Simulation summary

- ZrTaC2 in R-3m, +1.2% uniaxial strain along [0001]: PET-OMat-S (machine-learned potential) ΔE vs. the undeformed cell 2.203 meV atom⁻¹, σ_uniaxial (tensile > 0) 4.819 GPa
- rock-salt TiN in Fm-3m, -2.4% uniaxial strain along [111]: GFN1-xTB (tight binding) ΔE vs. the undeformed cell 4.329 meV atom⁻¹, σ_uniaxial (tensile > 0) -6.712 GPa